1. S_C defect near the polar-face SiO2/4H-SiC interface, Si-coordinated site (CN = 4) in 4H-SiC, d = 1.2 Å from interface 1, (0001) Si face in contact with SiO2: TASK (remark: one site in one model; shallow levels aren't counted) stable charge with the Fermi level at the VBM of 4H-SiC 2 e, stable charge with the Fermi level at the CBM of 4H-SiC 0.00 e